Computed values

MgI2O6 in P21 (+6.75% shear strain between [010] and [001]) was studied in DFT (LDA) (remark: doubtful: the k-points may have missed a band edge, or a crossing of bands), where its me* equals 2.24 m0. Ba2TaIrO6 in P4/mmm (+4.5% biaxial strain in the (001) plane) was studied in DFT (r2SCAN), where its ε⊥ (normal to the (001) plane) equals -1.710 %.